DFT results

Calculations on MgTi$_2$ in P6$_3$/mmc, #194 with PBEsol yield a density of states within about 0.2 eV of the Fermi energy of 1.767 states/eV per atom, a spin polarization near the Fermi level of -9.81 % and a highest spin magnetic moment among all atomic sites of 0.282 Bohr magnetons.